Computed values

crystal & symmetry & case & functional & remark & result \\
\hline
CO on Se's site in free-standing monolayer 1T-PtSe2 & - & - & rev-vdW-DF2 & depends on the cell's size; not checked against measurements & formation energy when neutral (from graphite, O2 gas and solid Se) 0.24 eV \\
V(C5H5)2F in solid form & - & molecular solid, space group: P2/c, formula units per primitive cell: 4 & r2SCAN-D4//rev-vdW-DF2 & the same calculation in rev-vdW-DF2 missed its lab check on differences between like compounds & static sublimation energy (no vibrations) 100.0 kJ/mol; sublimation enthalpy at 298 K 93.5 kJ/mol; D4 dispersion part of the static sublimation energy 45.3 kJ/mol \\
amorphous In-Ga mixed oxide with a molar In-to-Ga ratio of 1:2 & - & O atom (bonded to 1 In and 2 Ga; 2.66 Å from the defect) at an O vacancy (charge +2; the missing O was bonded to 3 Ga; nearest metals Ga at 2.1 Å, Ga at 2.4 Å, Ga at 2.5 Å, In at 3.2 Å and Ga at 3.3 Å) & HSE06 on r2SCAN geometries & such values missed their lab check; a learned potential made the glass & quadrupole coupling C_Q of ¹⁷O 5.65 MHz \\
heavily doped BAs (F-43m) with 1.56% substitution of As by Ge ([Ge] = 5.7×10²⁰ cm⁻³) & - & neutral dopants arranged periodically, fixed undoped r2SCAN cell, without spin-orbit interaction & TASK on r2SCAN geometries & the same calculation in HSE06 missed its lab check & optical effective mass (undoped host with as many holes in rigid bands) 0.292 m_e; unscreened plasma energy (undoped host with as many holes in rigid bands) 1.64 eV \\
amorphous Ga-Zn mixed oxide with a molar Ga-to-Zn ratio of 1:5 & - & Zn atom (neighbours O at 1.87 and 1.99 Å; nearest metal Zn at 2.98 Å; 3.3 Å from the defect) with the most spin in its sphere at an O vacancy holding one H (charge 0; as H on metal; the missing O was bonded to 2 Ga and 1 Zn; nearest metals Ga at 1.7 Å, Zn at 2.0 Å, Ga at 2.9 Å, Zn at 3.0 Å and Zn at 3.3 Å) & HSE06 on r2SCAN geometries & a learned potential made the glass; it may ionize in a larger cell; this form is never the stable one in HSE06 & net s spin on the atom (in its PAW sphere) 0.148 electrons; net p spin on the atom (in its PAW sphere) 0.061 electrons; net d spin on the atom (in its PAW sphere) -0.001 electrons \\
amorphous InGaZnO_x (In/Ga/Zn molar ratio 3/2/1) & - & O atom (bonded to 2 In, 1 Ga and 1 Zn; 3.98 Å from the defect) at interstitial H (charge +1; as a hydroxyl; nearest metals In at 2.4 Å, In at 2.6 Å, Ga at 3.0 Å, In at 3.1 Å and In at 3.3 Å) & r2SCAN & not checked against measurements; a learned potential made the glass; without the cell's charged background, about 0.2 eV higher per unit of positive charge; with the core hole its sign may differ & initial-state O 1s binding-energy shift (relative to its element's mean in the defect-free film) -0.07 eV; initial-state O 1s binding-energy shift (relative to the same atom without the defect) 0.01 eV \\
chlorine at the site of an oxygen dangling bond backed by one Hf near the a-HfO2/ML WS2 interface & - & 2.0 Å from interface 1 on the amorphous HfO2 side & HSE06+D3(BJ) & one site in one model; not checked against measurements & passivation reaction energy (negative if exothermic) exchanging atoms with Cl2 molecules and O2 molecules (Fermi level at mid-gap of monolayer WS2) -1.07 eV \\
wurtzite GaN & P63mc & O on N's site next to a vacancy of N, net spin 1 μB at charge +1 and 0 μB at charge 0 & HSE06 & such values missed their lab check & emission width at 0 K (hole capture at charge 0) 0.40 eV \\
bixbyite In2O3 & - & pair made of an Al-for-In substitution and a N-for-O substitution, charge 0, C1 symmetry, local vibrational mode: the 2nd highest of 3, in a phonon gap & r2SCAN & its lab check passed, but had no case like this & harmonic wavenumber 277 cm-1; harmonic wavenumber (¹⁵N in place of ¹⁴N at the defect's N) 276 cm-1 \\
the aqueous equilibrium [Ga(C3H4N2)2(H2O)4]³⁺ ⇌ [Ga(C3H4N2)2(OH)(H2O)3]²⁺ + H⁺ & - & ligand, in any protonation state: pyrazole & LC-ωPBE-D3(BJ)/SMD//B3LYP-D4 with no outer waters and a literature proton hydration energy & the same calculation in ωB97M-V/SMD missed its lab check; the method's mean absolute error on like measurements is 4.1 log units & pKa at 25 °C -0.5 \\
NbAl3 & #139 & D0₂₂ type, tensile loading along [001] superimposed on 8 GPa hydrostatic pressure held fixed, remaining stresses relaxed, stress and strain referred to the pressurized reference state & r2SCAN & - & strain enthalpy (at 15% tensile strain) 269.3 meV/atom; strain enthalpy (at 17.5% tensile strain) 350.3 meV/atom \\
substitutional Y on the W site in amorphous W36Si14N50 & - & average over sites & r2SCAN & not checked against measurements; a learned potential made the glass & substitution energy (against bulk Y and bulk W) -2.17 eV \\